First-principles data

[DFT (PBEsol)] Y3Sc2InN6 (space group Cm), (001) plane strained biaxially by +1%: lattice parameter a = 14.60 Å, unit cell dimension b = 3.371 Å, lattice constant c = 6.623 Å, density = 5.827 g/cm3, mean nearest-neighbor separation = 2.297 Å, distance from indium to the closest atom in its first coordination shell = 2.295 Å
[DFT (PBEsol)] In2GaAlS6 (space group R3), R3 order with 100% unlike pairs: V/N = 19.6 Å³/atom